According to HSE, Cu at an interstitial site in paratellurite (TeO<sub>2</sub>) (chemical potentials referenced to the elemental phases) (remark: a lower state may be missing; not checked against measurements) has a formation energy ΔE<sub>f</sub> with the Fermi level at the center of the bandgap of 1.25 eV, a q minimizing the formation energy E<sub>f</sub>(q) at E<sub>F</sub> = E<sub>g</sub>/2 above the VBM of 1 e, a formation energy E<sub>f</sub> of the defect with charge +2 for a Fermi level at the top of the valence band of -2.42 eV, a formation energy E<sub>f</sub> of the defect with charge +1 for a Fermi level at the top of the valence band of -0.85 eV and a formation energy E<sub>f</sub> of the defect with charge -1 for a Fermi level at the top of the valence band of 4.88 eV.